Computed values

methylated amorphous SiO2 (a model of SiOCH), with 2.8 Si-CH3 and 1.4 OH per nm², carrying the product of O-H* + Mo(NtBu)2(NMe2)2 → O-Mo(NtBu)2(NMe2)* + HNMe2, reaction Mo(NtBu)2(NMe2)* + H2 → MoH(NtBu)2* + HNMe2, 1.45 nm² cell, gas at 10 Pa / transition-state theory on HSE06-D3(BJ)//r²SCAN+rVV10 (remark: not checked against measurements; one patch of a glass that a learned potential made; the reference surface relaxed to a lower form; the slab may have a lower form) / Arrhenius activation energy of the reaction from the adsorbed state (250 °C) 1.31 eV / log10 of the rate constant of the reaction from the adsorbed state in s⁻¹ (250 °C) -2.1 / log10 of the reverse rate constant in s⁻¹ (250 °C) -1.1 / Arrhenius activation energy of desorption of the gaseous product (250 °C) 0.93 eV / log10 of the rate constant of desorption of the gaseous product in s⁻¹ (250 °C) 8.6 / log10 of the reaction probability per collision (250 °C) -15.1